r²SCAN+D4 gives antimony selenide bromide (SbSeBr) [Pnma, No. 62] a magnetic moment of 0.00 μB per atom. r²SCAN+D4 predicts that hafnium(IV) sulfide (HfS2) [R-3m, No. 166] has an atomic volume of 23.3 Å3/atom.